At the DFT-PBE level, L12 TaCo$_3$ shows a min. optical phonon freq. at Γ (imag. as negative) of 165.8 cm^-1.

According to PET-OMat-S (machine-learned potential), Sn4S5Se3 in Cm has a min. optical phonon freq. at Γ (imag. as negative) of 57.73 cm^-1.